MACE-MPA-0 (machine-learned potential) gives ordered Zn0.5Hg0.5Se (No. 8) an energy of formation of -0.45 eV/atom. PBEsol gives Ba3Pt7Ga2 (No. 12) (remark: doubtful: it relaxed to a cell whose proportions differ from the given one's by over 8%) an energy of formation of -0.80 eV/atom. PBEsol gives In3GaTe3Se (No. 8) an energy of formation of -0.30 eV/atom. PET-OMat-S (machine-learned potential) gives Ti5Ni4Pd2Al (No. 44) an energy of formation of -0.47 eV/atom.